Simulation summary

Task: estimate the r²SCAN result for amorphous La2Hf2O7 with one added Ru atom (net charge +3, mean of per-cell minimum-energy sites) (remark: this method missed its lab check; a learned potential made the glass).
Answer: distance from Ru to its nearest atom 1.92 Å

Q: What does r²SCAN give for amorphous Sc2O3 with one added Ru atom (net charge +1, mean of per-cell minimum-energy sites) (remark: this method missed its lab check; a learned potential made the glass)?
A: The distance from Ru to its nearest atom is 2.00 Å.